First-principles data

HISS predicts that Ca on Ga's site next to a vacancy of N in wurtzite GaN (P63mc) (net spin 1 μB at charge +1 and 0 μB at charge 0) (remark: from an extrapolated curve; such barriers missed their lab check, and real ones can be far lower) has a hole capture barrier Eb (classical, CCD, initial charge state q = 0) of 0.04 eV.
rev-vdW-DF2 gives solid Hf(C8H13O3)2(OiPr)2 (C8H13O3 has SMILES CC([O-])=CC(=O)OC(C)(C)C) (molecular crystal, space group C2/c, Z = 2 in the primitive cell) a calculated density of 1.517 g/cm^3, a length of the crystallographic unique axis of 15.095 Å and a lowest non-acoustic phonon frequency at the Gamma point of 14 1/cm.